The reaction C6H4N3* + H2O → benzotriazole + OH* at a full inhibitor layer of benzotriazole (bound by benzotriazole + OH* → C6H4N3* + H2O; 4.2 per nm²) on amorphous HfO2 with 6.7 OH per nm² (1.19 nm² cell) was studied in r2SCAN+rVV10 (remark: one patch of a glass that a learned potential made), where its H-N distance at the transition state (a bond that the reaction forms) equals 1.19 Å, its O-Hf distance at the transition state (a bond that the reaction forms) equals 2.17 Å, its O-H distance at the transition state (a bond that the reaction breaks) equals 1.30 Å, its N-Hf distance at the transition state (a bond that the reaction breaks, shorter of two) equals 2.41 Å, its N-Hf distance at the transition state (a bond that the reaction breaks, longer of two) equals 3.44 Å and its lower bound on the transition state's imaginary frequency equals 647 cm-1. The reaction C2H5S* → C2H4 + S* + H* at a full inhibitor layer of ethanethiol (bound by EtSH → C2H5S* + ½ H2; 5.0 per nm²) on clean (100)-oriented TiN surface (1.78 nm² cell) was studied in transition-state theory on rev-vdW-DF2//r2SCAN+rVV10 (remark: r2SCAN+rVV10 missed its lab check on layers' densities and losses; with estimated vibrations), where its log10 of the rate constant of the forward reaction in s⁻¹ (250 °C) equals -8.1. Within HSE06-D3(BJ)//r2SCAN+rVV10, the reaction Cl* + RuO4 → RuO4Cl* (bound by one of its O in the place of that Cl) on α-cristobalite SiO2(101) at a coverage of 4.9 Cl nm⁻² (1.63 nm² cell) (remark: r2SCAN+rVV10 missed its lab check on barriers) is found to have an activation barrier (from the adsorbed state) of 1.48 eV and a transition-state energy (relative to the separated reactants) of 1.05 eV. The reaction CoCp2 → C10H9Co* + H* (by C-H scission; CoCp2 = bis(cyclopentadienyl)cobalt) at a full inhibitor layer of bis(dimethylamino)dimethylsilane (bound by SiMe2(NMe2)2 → SiC6H17N2* + ½ H2; 1.9 per nm²), less one molecule per cell, on bare Ru(0001) (1.57 nm² cell) was studied in r2SCAN+rVV10, where its reacting C-H distance at the transition state equals 1.49 Å, its reacting H-Ru distance at the transition state equals 1.67 Å and its reacting C-Ru distance at the transition state equals 2.06 Å.